{"formula": "bare Cu(111) surface", "case": "ordered monolayer of the phosphonic acid C6H6F9O3P (R-PO(OH)2 → RPO3H* + ½ H2, R = 1H,1H,2H,2H-perfluorohexyl), 2.6 molecules per nm², 1 per cell", "xc": "rev-vdW-DF2", "remark": "not checked against measurements", "SAM formation energy per molecule vs the unfunctionalized surface and gas-phase precursor (negative if exothermic) [eV]": -1.34, "areal reaction energy ΔE/A (uncoated surface and gas as reference, ΔE < 0 favorable) [eV/nm²]": -3.5, "work function Φ of the uncoated substrate [eV]": 5.08}